the Σ59 (553)[1-10] symmetric tilt grain boundary in fcc Ir was studied in PBEsol + Landauer transport (remark: the same calculation in r2SCAN missed its lab check), where its specific resistance equals 0.545 fΩ m², its mean electron reflection probability equals 51.5 % and its Landauer conductance per area equals 0.9452 ×10¹⁵ S/m².